DFT results

[r2SCAN+rVV10] amorphous Sb10Se17Si16Te57 (remark: a learned potential made the glass): density = 4.857 g/cm³, Young's modulus = 16.178 GPa, mean coordination = 2.507, mean bond length = 2.620 Å, formation energy = -0.059 eV/atom
[HSE06 hybrid DFT] amorphous Si0.4N0.4O0.2, C at the O position (remark: this method missed its lab check in oxides; a learned potential made the glass): standard deviation over sites of the vertical level above valence band (charge +2 to +1) = 0.41 eV, standard deviation over sites of the vertical level above valence band (charge +1 to 0) = 0.83 eV, standard deviation over sites of the vertical level above valence band (charge 0 to -1) = 0.72 eV, standard deviation over sites of the vertical level above valence band (charge -1 to 0) = 0.66 eV, standard deviation over sites of the vertical level above valence band (charge -1 to -2) = 0.65 eV, standard deviation over sites of the vertical level above valence band (charge -2 to -1) = 0.38 eV